Computed values

Compound  Symmetry  Case  Method  Remark  Result
zinc-blende SiGe  -  zinc-on-silicon substitution (ZnSi), an ordered alloy, charge 0, spin 1, about C3v symmetry, nucleus: Si with 4 Ge at 2.37 to 2.41 Å, 2.37 Å from the atom with the most spin, mean of 3 alike  PBEsol on HSE06 geometries  probably depends on the cell's size; the isotropic part lacks core polarization  isotropic hyperfine interaction with the ²⁹Si nucleus 1.05 MHz; ²⁹Si anisotropic HFCC A<sub>aniso</sub> (A∥ = A<sub>iso</sub> + 2A_aniso) -0.53 MHz
In-Zn-O in the amorphous phase (In:Zn at. ratio 5:1)  -  O atom (neighbours In at 2.10 Å (which has 5 O), In at 2.14 Å (5 O), In at 2.20 Å (5 O), In at 2.55 Å (7 O)), defect-free quenched configuration #3, spectral broadening 1 eV, measured ZnO peak used as the energy calibration standard  r2SCAN with half a core hole  not checked against measurements; a learned potential made the glass  maximum cross-section σ<sub>max</sub> of the 1st of 2 O K-edge absorption peaks 1.20 Mb; O K-edge XAS peak cross-section (peak 2 of 2) 1.09 Mb
hydroxylated α-Al2O3(0001), with 15.3 bridging OH per nm², then modified (OH replaced by Cl: 0.7 per nm²)  -  recoil ejection of Cl from the surface, outermost Cl atom with 1 Cl-Al bond to the surface, recoil along the outward surface normal, 1.37 nm² cell, 0 K  RPBE on r2SCAN geometries  not checked against measurements  rigid dissociation energy for loss of neutral Cl (no atoms relaxed) 4.67 eV
wurtzite CdSe  -  vanadium-on-cadmium substitution  DD-RSH-CAM  this method missed its lab check  highest stable defect charge state 1 e; lowest value of q among the stable charge states 0.00 e
rutile SnO2  P42/mnm  Zn on Sn's site, charge 0, spin 1, about C2v symmetry, nucleus: Zn with 4 O at 1.98 to 2.08 Å, part of the defect, 2.32 Å from the atom with the most spin  hybrid DFT (HSE06)  a lower, rearranged state exists  ⁶⁷Zn quadrupolar coupling constant C<sub>Q</sub> 18.7 MHz; η 0.36; net unpaired spin inside the atomic Voronoi polyhedron -0.006 electrons; atomic s spin population ρ<sub>s</sub> (PAW sphere) -0.002 electrons; p contribution to the site's PAW-sphere spin magnetisation -0.004 electrons
pristine (100) facet of TiN  -  one impact of a neutral 25 eV Ar atom, incident along the normal, aimed at a point 0.1 Å from the highest Ti atom, on a line that passes 0.10 Å from Ti 0.2 Å below the top and 0.10 Å from N 2.2 Å below the top, slab at 0 K, at the moment of the greatest force on the projectile  RPBE on r2SCAN geometries  not checked against measurements; one trajectory, not a mean  potential energy relative to the slab at rest and the projectile at infinity 16.33 eV
gas-phase oxidative addition Rh(hfac)(CO)<sub>2</sub> + SiH<sub>2</sub>Cl<sub>2</sub> → RhH(SiHCl<sub>2</sub>)(hfac)(CO)<sub>2</sub>  -  hfac: hexafluoroacetylacetonate  transition-state theory with Eckart tunneling on PBE0-D3(BJ)//ωB97X-D3(BJ)  the same calculation in ωB97M-V missed its lab check on rates; may be far slower at low pressure  log10 of the high-pressure-limit rate constant (cm³ molecule⁻¹ s⁻¹) at 100 °C -21.6; log10 of the high-pressure-limit rate constant (cm³ molecule⁻¹ s⁻¹) at 200 °C -20.3; log10 of the high-pressure-limit rate constant (cm³ molecule⁻¹ s⁻¹) at 300 °C -19.4; log10 of the high-pressure-limit rate constant (cm³ molecule⁻¹ s⁻¹) at 400 °C -18.8
gas-phase protolysis Nb((CH3)3CN)(N(CH3)2)3 + (CH3)3CNH2 → Nb((CH3)3CNH)((CH3)3CN)(N(CH3)2)2 + HN(CH3)2  -  -  ωB97M-V//ωB97X-D3(BJ)  -  quantum tunnelling correction factor at 100 °C from the Eckart model for the highest transition state 2.9; quantum tunnelling correction factor at 200 °C from the Eckart model for the highest transition state 2; quantum tunnelling correction factor at 300 °C from the Eckart model for the highest transition state 1.7; quantum tunnelling correction factor at 400 °C from the Eckart model for the highest transition state 1.5
the reaction WCl5(g) + 5/2 SiH4(g) → W(s) + 5/2 SiCl2(g) + 5 H2(g)  -  -  ωB97M(2) with measured sublimation enthalpies  the same calculation in ωB97M-V missed its lab check  reaction enthalpy at 298 K 0.17 eV
GaAs (gallium monoarsenide)  -  substitutional Tc impurity at the Ga site, M_tot = 1 μ_B at q = +1, M_tot = 0 μ_B at q = 0  hybrid DFT (HSE06)  -  configuration-coordinate difference ΔQ between the q = +1 and q = 0 equilibrium geometries 1.05 amu^½ Å; maximum atomic displacement between charge states +1 and 0 0.04 Å
ferroelectric LiTaO3  R3c  Pt on Ta's site  hybrid DFT (HSE06)  spin-orbit coupling matters here, and is left out; less sure for a partly filled d or f shell; the carriers may be the host's own; a charge may not be stable; the host's gap is unsure  transition level ε(3+/2+) measured from the VBM 0.57 eV; transition level ε(3+/2+) measured down from the CBM 4.86 eV
wurtzite BeO  P63mc  interstitial Br, in the lowest form on its migration path  DFT (r2SCAN)  a rival form or path lies close; not checked against measurements  defect relaxation volume in charge state +1 at E<sub>F</sub> = E<sub>VBM</sub> 26.6 Å^3; charge-state +1 relaxation volume, Fermi level pinned to the conduction band edge 34.5 Å^3
Cu  #225  ordered substitutional alloy with Mn occupying 1/16 of the Cu sites, neutral Cu<sub>15</sub>Mn cell of space group Im-3m, uniaxial tension along [110], other stress components relaxed  DFT (r2SCAN)  -  interatomic distance for the most elongated Cu–Cu neighbor pair under 0% tensile strain 2.524 Å; interatomic distance for the most elongated Cu–Cu neighbor pair under 1% tensile strain 2.552 Å; interatomic distance for the most elongated Cu–Cu neighbor pair under 2.5% tensile strain 2.595 Å; interatomic distance for the most elongated Cu–Cu neighbor pair under 5% tensile strain 2.670 Å; interatomic distance for the most elongated Cu–Cu neighbor pair under 6.2% tensile strain 2.708 Å; interatomic distance for the most elongated Cu–Cu neighbor pair under 6.9% tensile strain 2.728 Å
transition state for the gas-phase protolysis reaction CrO<sub>2</sub>Cl<sub>2</sub> + CH<sub>3</sub>OH → CrO<sub>2</sub>(CH<sub>3</sub>O)Cl + HCl  -  singlet pathway  ωB97X-D3(BJ)  -  distance between the H and Cl atoms of the bond being made 1.54 Å; Mayer bond order of the forming H-Cl bond 0.54
NbN (niobium nitride)  #187  antimony-on-nitrogen substitution (SbN)  DFT (r2SCAN)  -  Sb Bader charge -0.62 e; atomic magnetic moment of antimony 0 Bohr magnetons; relaxation volume ΔV<sub>rel</sub> 21.5 Å^3; minimum Sb-Nb distance 2.45 Å; minimum Sb-N distance 2.96 Å
amorphous InGaZnO_x (In/Ga/Zn molar ratio 2/1/1)  -  O atom (bonded to 2 Ga and 1 Zn; 2.93 Å from the defect) at an O vacancy with one H 2.3 Å away (charge -1; as H on metal; the missing O was bonded to 1 In, 1 Ga and 1 Zn; the metals nearest to the vacant site are Ga at 1.6 Å, In at 1.8 Å, Zn at 2.6 Å, Zn at 2.9 Å and Ga at 3.4 Å)  LAK on r2SCAN geometries  such values missed their lab check; a learned potential made the glass; metals trap two of the electrons, and in HSE06 such forms are almost never as stable as charge +1  C_Q (e²qQ/h) of ¹⁷O 4.53 MHz
SiH<sub>3</sub> adsorbed on Si-terminated IrSi(011) (b < a < c) precovered with 10.2 F nm⁻²  -  periodic surface cell of 1.57 square nanometres  rev-vdW-DF2  the surface itself rearranges; the layer rearranges into a lower form than its reference; an adsorbed state may be short-lived; the layer has a lower arrangement that the search missed; the search may have missed a lower arrangement of the layer; may include a further rebuilding of the surface  adsorbate net charge from Bader charge analysis 0.76 e; work-function difference between the surface with and without the adsorbate -0.14 eV; top harmonic vibrational frequency of the adsorbed species 2195 cm⁻¹
Mo((CH3)3CN)2Cl2 adsorbed on Mo(110) precovered with 24.0 B per nm²  -  periodic surface cell of 1.75 square nanometres  r2SCAN+rVV10//rev-vdW-DF2  the same calculation in rev-vdW-DF2 missed its lab check on clean surfaces; an adsorbed state may be short-lived; the search may have missed a lower arrangement of the layer  energy of adsorption (negative = exothermic) -3.60 eV
Co  P63/mmc  free-standing 1.19 nm thick (0001) film, 6 atomic layers, with 9.6 F atoms/nm² adsorbed in an ordered layer on the top face  RPBE on rescaled PBEsol geometries  this method missed its lab check on elements' work functions  average work function of the top and bottom surfaces 5.33 eV
amorphous In-Zn oxide (In:Zn = 1:2)  -  Zn atom (bonded to 4 O; 2.77 Å from the defect) at interstitial H (charge -1; as a hydroxyl; nearest metals Zn at 2.5 Å, Zn at 2.6 Å, Zn at 2.7 Å, Zn at 2.8 Å and Zn at 2.9 Å)  DFT (r2SCAN)  such values missed their lab check; a learned potential made the glass; it may ionize in a larger cell; metals trap two of the electrons, and in HSE06 such forms are almost never as stable as charge +1; includes a lasting rearrangement of the glass  ⁶⁷Zn quadrupole coupling constant (C_Q) 14.5 MHz; quadrupole asymmetry parameter η 0.44
H<sub>2</sub>S-covered zinc-blende ZnS(110) (one molecule per topmost Zn, degree of dissociation into SH and H equal to 1/3)  -  band of the antisymmetric C-H stretch of CH3 bonded to Si (6 modes per cell) at the reacting site after the step S-H* + SiMe3(NMe2) → S-SiMe3* + HNMe2, slab model with a cell area of 1.2 nm²  r2SCAN+rVV10  not checked against measurements; the product may have lower forms  IR intensity per cell from the dynamic dipole normal to the surface 3.3 km/mol
otherwise uncovered (10-10) surface of GaN  -  reaction N2H4(g) + CH3* → N2H3* + CH4(g) (exchange with a surface group; the molecule's H atom bonds to the surface group's C atom, and the rest of the molecule stays on the surface) at a surface Ga atom, neighbouring N atom carrying H, lateral cell area 1.32 nm²  RPBE//r2SCAN+rVV10  not checked against measurements  binding energy before reaction (negative if bound) -1.21 eV; overall reaction energy, from separated reactants to separated products -0.47 eV; reaction energy ΔE, separated reactants → adsorbed products (before desorption) -0.35 eV; energy of desorption of the gaseous product -0.12 eV
monoclinic HfO<sub>2</sub>  -  vacancy–hydrogen defect pair (Va<sub>O</sub>–H<sub>i</sub>), at the O site with 3 Hf neighbors (average distance 2.08 Å), spin moment 1 μB in the +2 charge state and 0 μB in the +1 charge state, with the +1 charge state in a metastable structure  DD-r2SCAN  one charge is never the lowest (negative U); the pair isn't bound at some charges; such values missed their lab check  vertical photoluminescence energy for electron capture at charge +2 1.05 eV; vertical absorption energy for exciting an electron from the defect at charge +1 to the conduction band 3.18 eV
wurtzite-type ZnO(0001) capacitor with N-terminated HfN(111) electrodes at zero bias  -  t<sub>FE</sub> = 8 cation layers, HfN (rock salt) strained to the FE, abrupt interfaces, single domain  r2SCAN+rVV10  not checked against measurements  second in-plane principal strain ε<sub>2</sub> of the electrode lattice-matched to the film (tension positive) 1.1 %; algebraically larger principal strain of the electrode made commensurate with the film (compression negative) 1.1 %